| crystal | case | theory | remark | trap depth E_c − E_t (−/+) [eV] |
|---|---|---|---|---|
| one F atom replacing one O atom in a-InGaZnO4 | on O site, pre-defect bond distances 2.02 Å to Ga and 2.11/2.16/2.29 Å to In | HISS | a learned potential made the glass; not checked against measurements; one site in one model | -1.31 |